First-principles data

When BaAgCrTe3 [P2_1/m] is calculated with r2SCAN+rVV10, the nearest-neighbour bond length d(Cr–Te) is 2.72 Å, the nearest-neighbour bond length d(Ag–Te) is 2.80 Å and the nearest-neighbour bond length d(Ba–Te) is 3.47 Å. We ran r²SCAN on NdPt4In [F-43m] and found that its shortest Pt–Pt bond length is 2.69 Å, its nearest-neighbour bond length d(Nd–Pt) is 3.17 Å and its nearest-neighbour bond length d(Pt–In) is 3.17 Å. We ran r2SCAN+U on CsSrNp2O7 [C2/m] and found that its nearest-neighbour bond length d(Np–O) is 1.86 Å, its nearest-neighbour bond length d(Sr–O) is 2.64 Å and its nearest-neighbour bond length d(Cs–O) is 3.11 Å. When Ba3MgTiWO9 [P63mc] is calculated with r²SCAN, the nearest-neighbour bond length d(Ti–O) is 1.83 Å, the nearest-neighbour bond length d(W–O) is 1.88 Å, the nearest-neighbour bond length d(Mg–O) is 2.07 Å and the nearest-neighbour bond length d(Ba–O) is 2.85 Å. We ran r2SCAN+rVV10 on RbTl2TaI8 [P2/m] and found that its nearest-neighbour bond length d(Ta–I) is 2.73 Å, its nearest-neighbour bond length d(Tl–I) is 3.24 Å and its nearest-neighbour bond length d(Rb–I) is 3.70 Å. We ran r²SCAN on Y2PtAg [Pmc2_1] and found that its nearest-neighbour bond length d(Pt–Ag) is 2.91 Å, its nearest-neighbour bond length d(Y–Pt) is 2.93 Å and its nearest-neighbour bond length d(Y–Ag) is 3.01 Å. We ran r2SCAN+rVV10 on Zn(NH3)CO3 [Pna21] and found that its nearest-neighbour bond length d(N–H) is 1.02 Å, its nearest-neighbour bond length d(C–O) is 1.27 Å and its nearest-neighbour bond length d(Zn–O) is 1.95 Å. When CsAmW2O8 [C2/c] is calculated with r²SCAN, the nearest-neighbour bond length d(W–O) is 1.77 Å, the nearest-neighbour bond length d(Am–O) is 2.38 Å and the nearest-neighbour bond length d(Cs–O) is 2.98 Å. When SrCuIrO5 [C2/c] is calculated with r²SCAN, the nearest-neighbour bond length d(Cu–O) is 1.86 Å, the nearest-neighbour bond length d(Ir–O) is 1.91 Å and the nearest-neighbour bond length d(Sr–O) is 2.50 Å. When La3GeN [Pm-3m] is calculated with r2SCAN+rVV10, the nearest-neighbour bond length d(La–N) is 2.50 Å and the nearest-neighbour bond length d(La–Ge) is 3.54 Å. When V8C2N [C2/m] is calculated with r²SCAN, the nearest-neighbour bond length d(V–N) is 1.90 Å and the nearest-neighbour bond length d(V–C) is 1.96 Å. We ran r²SCAN on SrYPd2P2 [P-3m1] and found that its nearest-neighbour bond length d(Pd–P) is 2.40 Å, its nearest-neighbour bond length d(Y–P) is 3.04 Å and its nearest-neighbour bond length d(Sr–Pd) is 3.25 Å. When BaRhCuSb2 [P4/nmm] is calculated with r²SCAN, the nearest-neighbour bond length d(Rh–Sb) is 2.65 Å, the nearest-neighbour bond length d(Cu–Sb) is 2.73 Å and the nearest-neighbour bond length d(Ba–Cu) is 3.48 Å. When KCOF3 [P21/c] is calculated with r²SCAN, the nearest-neighbour bond length d(C–O) is 1.22 Å, the nearest-neighbour bond length d(C–F) is 1.40 Å and the nearest-neighbour bond length d(K–O) is 2.71 Å. When TiMoGa6 [P4/mmm] is calculated with r²SCAN, the shortest Ga–Ga bond length is 2.65 Å, the nearest-neighbour bond length d(Mo–Ga) is 2.65 Å and the nearest-neighbour bond length d(Ti–Ga) is 2.65 Å. We ran r2SCAN+rVV10 on C12H26N8O10Pt [P-1] and found that its nearest-neighbour bond length d(Pt–O) is 2.02 Å.